Calculated properties

Calculations on In<sub>2</sub>NCl (R3m) with PBE+D3(BJ) yield an energy of formation of -0.16 eV/atom.
With GW (G0W0 from PBE), we obtain for InAlO<sub>3</sub> (P6<sub>3</sub>/mmc) a calculated band gap of 3.77 eV.